CuCd₂GaTe₄ (space group I4̄2m, No. 121) by r2SCAN → a 6.257 angstrom, lattice constant c 12.72 angstrom, mass per unit volume 5.792 g/cm^3, average nearest-neighbor distance 2.667 angstrom